First-principles data

crystal  system  functional  remark  diffusion barrier of the Ru_IrV_Ir pair along [1̄01] [eV]  diffusion barrier of the Ru_IrV_Ir pair along [12̄1] [eV]
lateral Ru diffusion within the coincidence-lattice interface of Ir(111) on Ti-terminated TiN(111)  16:13 coincidence cell, rotation angle 13.9°, TiN strained by 0.8% and 0.8%  r2SCAN  this method missed its lab check; an idealized interface; metastable, as the host can rebuild around the defect  2.89  2.89